Computed values

HSE06 predicts that substitutional sulfur adjacent to substitutional aluminum (S_{Si}–Al_{Si}) in Si-I (charge 0, spin 1/2, about Cs symmetry, nucleus: Si with 3 Si at 2.32 Å, with the most spin) (remark: the isotropic part lacks core polarization) has an isotropic ²⁹Si hyperfine coupling a of -147 MHz and an axial ²⁹Si hyperfine coupling b (A∥ = a + 2b) of -41.5 MHz.